Computed values

formula, symmetry, functional, result
SrPd2Si2, "I4/mmm, tetragonal", DFT-r2SCAN, crystal density 6.40 g/cm3; decomposition energy (negative if stable) -12 meV atom⁻¹; atomisation energy per atom 4.63 eV atom⁻¹; density of states at the Fermi energy 0.54 per eV per atom
LiNb2O5, "Cmcm, orthorhombic", DFT-r2SCAN, crystal density 4.52 g/cm3; decomposition energy (negative if stable) 50 meV atom⁻¹; atomisation energy per atom 6.33 eV atom⁻¹; density of states at the Fermi energy 0.14 per eV per atom
Sc4Pb2O, I4/mmm, DFT-PBEsol, crystal density 7.18 g/cm3; decomposition energy (negative if stable) 46 meV atom⁻¹; density of states at the Fermi energy 1.11 per eV per atom
LiPuAs2, "P2_1/m, monoclinic", DFT-r2SCAN, crystal density 8.16 g/cm3; decomposition energy (negative if stable) -3 meV atom⁻¹; atomisation energy per atom 3.65 eV atom⁻¹; density of states at the Fermi energy 0.13 per eV per atom
Lu(SeO3)F, P-1, r²SCAN+rVV10, crystal density 5.94 g/cm3; atomisation energy per atom 5.37 eV atom⁻¹
Li2MgGa, F-43m, DFT-r2SCAN, crystal density 2.62 g/cm3; decomposition energy (negative if stable) 6 meV atom⁻¹; atomisation energy per atom 2.18 eV atom⁻¹; density of states at the Fermi energy 0.28 per eV per atom
TiV3C4, "Pm-3m, cubic", DFT-r2SCAN, crystal density 5.62 g/cm3; decomposition energy (negative if stable) 66 meV atom⁻¹; atomisation energy per atom 6.78 eV atom⁻¹; density of states at the Fermi energy 0.49 per eV per atom
Ti2CuGa, Fm-3m, DFT-r2SCAN, crystal density 6.39 g/cm3; decomposition energy (negative if stable) 60 meV atom⁻¹; atomisation energy per atom 4.34 eV atom⁻¹; density of states at the Fermi energy 0.23 per eV per atom
YNiOs, "Imma, orthorhombic", DFT-r2SCAN, crystal density 11.27 g/cm3; decomposition energy (negative if stable) 9 meV atom⁻¹; atomisation energy per atom 5.99 eV atom⁻¹; density of states at the Fermi energy 0.76 per eV per atom
CsSO2F (cesium fluorosulfite), "P2_1/m, monoclinic", r²SCAN+rVV10, crystal density 3.39 g/cm3; decomposition energy (negative if stable) 61 meV atom⁻¹; atomisation energy per atom 4.05 eV atom⁻¹
Aurivillius-phase lead bismuth niobate, "Cmc2_1, orthorhombic", DFT-r2SCAN, crystal density 8.03 g/cm3; decomposition energy (negative if stable) -1 meV atom⁻¹; atomisation energy per atom 5.41 eV atom⁻¹
Y3HgTe2, "Immm, orthorhombic", r²SCAN+rVV10, crystal density 6.96 g/cm3; decomposition energy (negative if stable) 9 meV atom⁻¹; atomisation energy per atom 4.38 eV atom⁻¹; density of states at the Fermi energy 0.38 per eV per atom